Calculated properties

crystal & case & functional & remark & impurity segregation energy with respect to a substitutional lattice site in bulk NiAl (negative if bound) [eV] \\
\hline
substitutional Mo on the Ni sublattice at the Σ9 (221)/[1-10] STGB in CsCl-type NiAl & Ni substitutional site, 1.3 Å off the boundary plane, 1 solute/0.74 nm² & DFT-r2SCAN & not checked against measurements & 0.64 \\